Computed values

The point defect Si(Ge) (10-fold site) in α-MoGe2 (x_Si = 12.5%) was studied in DFT-r2SCAN, where its density of states within about 0.4 eV of the Fermi level equals 0.115 states/eV per atom.